DFT results

With r2SCAN+rVV10 shifted to the HSE06 gap, we obtain for (C8H12N2)(C2H2O4) [P-1] a n (λ = 589 nm, E at 18° to a) of 1.57, a refractive index at 39° from [001] at a wavelength of 589 nm of 1.75 and a RI at 589 nm (vibration direction 37° from b) of 1.86.
With r2SCAN+rVV10, we obtain for arsenic pentafluoride [P6_3/mmc, No. 194] a convex hull distance ΔE_hull of 0.0 meV per atom, an atomization energy per atom of 3.50 eV per atom and a crystallographic density D_x of 3.43 g/cc.
With DFT-HSE06, we obtain for BaGdSi4N7 [P6_3mc, No. 186] a calculated direct band gap of 4.23 eV.
Calculations on C17H20F2N4O3S [P1, No. 1] with r2SCAN+rVV10 yield an electron density-of-states effective mass of 5.3 m_0, an effective density of states for electrons at T = 300 K of 3.1e+20 cm^-3, an energy distance from the lowest conduction band to the next of 0.21 eV, an effective mass of holes of 9.8 m_0, a m_h* (DOS) of 8.0 m_0 and an effective valence band density of states (300 K) of 5.7e+20 cm^-3.
Calculations on Mn2V3O8 [C2/m, No. 12] with r2SCAN+U yield a C11 of 237 GPa, a C12 of 92.3 GPa, a C13 of 119 GPa, a C22 of 217 GPa, a C23 of 116 GPa and a C33 of 253 GPa.
With r2SCAN+U, we obtain for Ba2La2CoW2O12 [R-3m, No. 166] an absolute difference between majority- and minority-spin VBM energies of 0.33 eV and a CBM offset between the two spin channels of 0.14 eV.
Calculations on Cu2SiTe3 [Cc, No. 9] with r2SCAN+rVV10 shifted to the HSE06 gap yield a calculated excess of the optical onset over the energy gap of 0.18 eV, a direct absorption edge (α = 10 μm⁻¹) of 1.37 eV, a direct absorption coefficient at 589 nm of 23 per μm and an ideal PCE at 0.5 μm absorber thickness (direct transitions only) of 24.8 %.
Calculations on palladium sulfate [Cc, No. 9] with DFT-HSE06 yield a calculated energy gap of 3.04 eV.